First-principles data

At the r2SCAN on r2SCAN+rVV10 geometries level, a surface Ir atom (bonded to 9 Ir, and to C and Al of the adsorbate; 0.2 Å above the adsorbate-free surface's top heavy atom) beside intact adsorbed AlMe2(OiPr) on bare Ir(111) (coverage 0.98 per nm²) (remark: partly dissociated, with a bond stretched by over 18%) shows a ground-state q_Bader(Ir) of -0.17 e and a q_Bader(Ir) with the core hole (hole charge included) of -0.30 e.